Calculated properties

PET-MAD-S 1.6+D3(BJ) (machine-learned potential) predicts that Ba2Ag5BiS6 (C2/m) has a heat of formation of -0.95 eV atom⁻¹.

DFT-r2SCAN gives MnPd2Cu (Fm-3m) a heat of formation of -0.36 eV atom⁻¹.

RPA@r2SCAN gives Sc2PdCu (P4/mmm) a heat of formation of -0.60 eV atom⁻¹.

r2SCAN+SOC gives Ag3CuMg2Ca6 (No. 107) a heat of formation of -0.15 eV atom⁻¹.

PBEsol+D3 predicts that InCuCdMgSe4 (No. 8) (remark: doubtful: it includes the strain energy of another functional's geometry) has a heat of formation of -0.61 eV atom⁻¹.

TM predicts that ScAuZnAl (F-43m) has a heat of formation of -0.49 eV atom⁻¹.

DFT-PBEsol predicts that Ir3Re (No. 194) has a heat of formation of -0.15 eV atom⁻¹.

SevenNet-0 (machine-learned potential) gives Zn4OS3 (No. 215) a heat of formation of -0.89 eV atom⁻¹.

DFT-PBEsol gives PbSn3S3Se (No. 47) a heat of formation of -0.48 eV atom⁻¹.

DFT-PBEsol predicts that RhCuIr2Ba2B4 (No. 21) has a heat of formation of -0.33 eV atom⁻¹.

r2SCAN+SOC predicts that Mo2GaC (R3m) has a heat of formation of -0.15 eV atom⁻¹.

DFT-HSE06 gives CaBa4Te5 (No. 166) (remark: doubtful: it includes the strain energy of another functional's geometry) a heat of formation of -1.99 eV atom⁻¹.

SCAN+rVV10 predicts that Pb5S4Te (I-4m2) (remark: doubtful: it includes the strain energy of another functional's geometry) has a heat of formation of -0.29 eV atom⁻¹.

DFT-HSE06 gives Mg2SeTe (No. 123) (remark: doubtful: it includes the strain energy of another functional's geometry) a heat of formation of -1.13 eV atom⁻¹.

r2SCAN+rVV10+SOC gives ScGaBi2S6 (Pm) a heat of formation of -0.89 eV atom⁻¹.

SevenNet-l3i5 (machine-learned potential) predicts that InPOTeSe2 (No. 1) has a heat of formation of -0.58 eV atom⁻¹.